Calculated properties

hydroxylated m-HfO2(-111) (2.3 terminal OH/nm², 2.3 bridging OH/nm²), reaction O-H* + Hf(NMe2)4 → O-Hf(NMe2)3* + HNMe2 (Hf(NMe2)4 = tetrakis(dimethylamido)hafnium) at a full inhibitor layer of aniline (bound by aniline + OH* → C6H6N* + H2O; 4.6 per nm²), less one molecule per cell,, 1.31 nm² cell, gas at 10 Pa / transition-state theory on optB88-vdW//r2SCAN+rVV10 (remark: not checked against measurements; a higher saddle may lie on the way; from a constrained structure, not a true saddle; with estimated vibrations) / log10 of the net rate per site in s⁻¹ at 150 °C, ignoring competing reactions: -41.0 / log10 of the net rate per site in s⁻¹ at 250 °C, ignoring competing reactions: -34.9 / log10 of the net rate per site in s⁻¹ at 350 °C, ignoring competing reactions: -30.7
amorphous SiO2 with 4.1 OH/nm², reaction O-H* + Y(MeCp)3 → O-Y(MeCp)2* + MeCpH (Y(MeCp)3 = tris(methylcyclopentadienyl)yttrium) at a full inhibitor layer of (dimethylamino)trimethylsilane (bound by SiMe3(NMe2) + H* → SiC3H9* + C2H7N; 2.8 per nm²), less one molecule per cell,, 1.45 nm² cell, gas at 10 Pa / transition-state theory on optB88-vdW//r2SCAN+rVV10 (remark: not checked against measurements; one patch of a glass that a learned potential made; the slab has a lower form; with estimated vibrations) / log10 of the net rate per site in s⁻¹ at 150 °C, ignoring competing reactions: 1.8 / log10 of the net rate per site in s⁻¹ at 250 °C, ignoring competing reactions: 1.0 / log10 of the net rate per site in s⁻¹ at 350 °C, ignoring competing reactions: 0.3
clean (110) facet of W, reaction Hf(NMe2)4 → Hf(NMe2)3* + NMe2* (Hf(NMe2)4 = tetrakis(dimethylamido)hafnium) at a full inhibitor layer of 1-hexene (bound by BuCHCH2 → C6H11* + ½ H2; 3.4 per nm²), 1.48 nm² cell, gas at 10 Pa / transition-state theory on optB88-vdW//r2SCAN+rVV10 (remark: not checked against measurements; from a constrained structure, not a true saddle; the final products' energy is unknown; with estimated vibrations) / log10 of the net rate per site in s⁻¹ at 150 °C, ignoring competing reactions: -39.8 / log10 of the net rate per site in s⁻¹ at 250 °C, ignoring competing reactions: -33.6 / log10 of the net rate per site in s⁻¹ at 350 °C, ignoring competing reactions: -29.3
clean TiN(100), reaction [C3H3N2]* + Ru(EtCp)2 → EtCp* + [C3H3N2]Ru(EtCp)* (Ru(EtCp)2 = bis(ethylcyclopentadienyl)ruthenium) at a full inhibitor layer of imidazole (bound by imidazole → C3H3N2* + ½ H2; 3.9 per nm²), 1.78 nm² cell, gas at 10 Pa / transition-state theory on optB88-vdW//r2SCAN+rVV10 (remark: not checked against measurements; from a constrained structure, not a true saddle; other bonds change too; the product can fall back, so it assumes a further step that takes 1 s; with estimated vibrations) / log10 of the net rate per site in s⁻¹ at 150 °C, ignoring competing reactions: -6.6 / log10 of the net rate per site in s⁻¹ at 250 °C, ignoring competing reactions: -6.3 / log10 of the net rate per site in s⁻¹ at 350 °C, ignoring competing reactions: -7.5